Computed values

With DFT-PBEsol, we obtain for palladium in Fm-3m a rigidity modulus of 51 GPa and an elastic modulus of 141 GPa. When Pd (Fm-3m) is measured, the shear modulus is 48.1 GPa (293 K) and the Young's modulus is 117 GPa (99.5% purity). Calculations on TaON in C2/m with r2SCAN+rVV10 yield a rigidity modulus of 79 GPa and an elastic modulus of 214 GPa. With r2SCAN+rVV10, we obtain for polar orthorhombic zirconia a rigidity modulus of 110 GPa and an elastic modulus of 280 GPa. In experiments on ZrO2 (phase not stated), the shear modulus is 95 GPa (ceramic, 298 K, dense, CaO-stabilised) and the Young's modulus is 190 GPa (298 K). With DFT-r2SCAN, we obtain for SnY3Se2 in P-3m1 a rigidity modulus of 39 GPa and an elastic modulus of 97 GPa. Calculations on ordered Zr0.5Ti2.5N2 in C2/m with DFT-r2SCAN yield a rigidity modulus of 121 GPa and an elastic modulus of 305 GPa. Calculations on lanthanum fluoride in P6_3/mmc with DFT-r2SCAN yield a rigidity modulus of 35 GPa and an elastic modulus of 96 GPa. In the lab, LaF3 (P-3c1) shows a shear modulus of 46 GPa and a Young's modulus of 120 GPa. Calculations on MoYF6 in R-3 with r2SCAN+U yield a rigidity modulus of 14 GPa and an elastic modulus of 23 GPa. With DFT-r2SCAN, we obtain for MnCo2In2 in Immm a rigidity modulus of 46 GPa and an elastic modulus of 120 GPa. Calculations on cadmium orthogermanate in R-3 with DFT-r2SCAN yield a rigidity modulus of 15 GPa and an elastic modulus of 40 GPa. Calculations on tetragonal beta-bismuth oxide with DFT-r2SCAN yield a rigidity modulus of 30 GPa and an elastic modulus of 70 GPa. When Bi2O3 (β (tetragonal)) is measured, the Young's modulus is 90 GPa (490 nm film on fused quartz, (021) oriented, nanoindentation). Calculations on rubidium trisulfide in Cmc2_1 with DFT-PBEsol yield a rigidity modulus of 9 GPa and an elastic modulus of 22 GPa. With DFT-r2SCAN, we obtain for Sn2Ni2TiSc in P-4m2 a rigidity modulus of 52 GPa and an elastic modulus of 136 GPa. Calculations on GaFe3Si2 in P4/mmm with DFT-r2SCAN yield a rigidity modulus of 145 GPa and an elastic modulus of 364 GPa. Calculations on GaMn3V2 in P-3m1 with DFT-r2SCAN yield a rigidity modulus of 77 GPa and an elastic modulus of 179 GPa. With r2SCAN+rVV10, we obtain for CdBi4Se7 in C2/m a rigidity modulus of 20 GPa and an elastic modulus of 52 GPa. With DFT-r2SCAN, we obtain for TbCsTe4 in P4/nbm a rigidity modulus of 17 GPa and an elastic modulus of 42 GPa. With r2SCAN+rVV10, we obtain for Sc4SiTe3 in P2/c a rigidity modulus of 42 GPa and an elastic modulus of 106 GPa. With DFT-PBEsol, we obtain for CuTbAs2 in P4/nmm a rigidity modulus of 54 GPa and an elastic modulus of 139 GPa. Calculations on Hf3Sc2N4 in C2/m with DFT-r2SCAN yield a rigidity modulus of 135 GPa and an elastic modulus of 332 GPa. Calculations on AlRu3Si2 in Pmma with DFT-r2SCAN yield a rigidity modulus of 127 GPa and an elastic modulus of 327 GPa. Calculations on Ni3Co4 in P6_3/m with r2SCAN+rVV10 yield a rigidity modulus of 105 GPa and an elastic modulus of 274 GPa. Calculations on CdIn4As4Se in R3m with DFT-r2SCAN yield a rigidity modulus of 26 GPa and an elastic modulus of 67 GPa. With DFT-r2SCAN, we obtain for Ag2GaAlSe2S2 in C2 a rigidity modulus of 17 GPa and an elastic modulus of 46 GPa. With DFT-r2SCAN, we obtain for InCuTi in Cmcm a rigidity modulus of 54 GPa and an elastic modulus of 140 GPa.